First-principles data

ordered ZrS0.5Se0.5Te [Pm] | r²SCAN+D3(BJ) | average distance from the Zr site to its 6 nearest neighbors: 2.766 Å
HfZrS2Se2 [C2/m] | r²SCAN+rVV10 | average distance from the Zr site to its 6 nearest neighbors: 2.642 Å
ZrSn<sub>2</sub>Se<sub>6</sub> [C2/m, no. 12] | r²SCAN+D3(BJ) | average distance from the Zr site to its 6 nearest neighbors: 2.707 Å
Zr<sub>2</sub>N<sub>2</sub>O [C2/m, no. 12] | HSE06 | average distance from the Zr site to its 6 nearest neighbors: 2.252 Å
ZrPtS<sub>2</sub>Se<sub>2</sub> [C2/m, no. 12] | r²SCAN+rVV10 | average distance from the Zr site to its 6 nearest neighbors: 2.637 Å
HfZr<sub>2</sub>PtS<sub>8</sub> [C2/m, no. 12] | PBEsol | average distance from the Zr site to its 6 nearest neighbors: 2.551 Å
CdZrGeO5 [C2/c] | HSE06 | average distance from the Zr site to its 6 nearest neighbors: 2.087 Å
MgZrSiO<sub>5</sub> [Cc, no. 9] | r2SCAN | average distance from the Zr site to its 6 nearest neighbors: 2.097 Å
ZrTaN<sub>2</sub> [P-3m1, no. 164] | PBEsol (remark: doubtful) | average distance from the Zr site to its 6 nearest neighbors: 2.331 Å
Zr4S5Se3 [Pm] | r²SCAN+D3(BJ) | average distance from the Zr site to its 6 nearest neighbors: 2.610 Å